We ran ωB97M-V//r2SCAN+rVV10 on the reaction [C4H9S]* + Hf(NMe2)4 → NMe2* + [C4H9S]Hf(NMe2)3 (Hf(NMe2)4 = tetrakis(dimethylamido)hafnium) at a full inhibitor layer of butanethiol (bound by BuSH → C4H9S* + H*; 0.8 per nm²) on bare noncrystalline HfO2 (1.19 nm² periodic slab model) (remark: not checked against measurements; one patch of a glass that a learned potential made) and found that its overall energy change of reaction from isolated reactants to isolated products is 0.18 eV.
We ran rev-vdW-DF2//r2SCAN+rVV10 on the reaction MoH(C5H5)2* + H2 → MoH2(C5H5)2* + H* (with that H on an atom that held the fragment) on TiN(111), with a full layer of O in the places of the next N, and H on one O in three, carrying the product of O-H* + MoCp2H2 → O-MoH(C5H5)2* + H2 (0.93 nm² periodic slab model) (remark: not checked against measurements; a product has no bond to the surface, and might desorb; other bonds change too; the precursor's own reaction is doubtful; the reference surface relaxed to a lower form) and found that its E(adsorbed products) − E(separated reactants), with the surface annealed is -1.65 eV.